Calculations on Sr8Ir4CoPt3 (R3m) with SevenNet-0 (machine-learned potential) yield a formation enthalpy of -0.36 eV/atom.
With SevenNet-l3i5 (machine-learned potential), we obtain for LaY₂Co₄Pb₂ (C2/m, no. 12) a formation enthalpy of -0.21 eV/atom.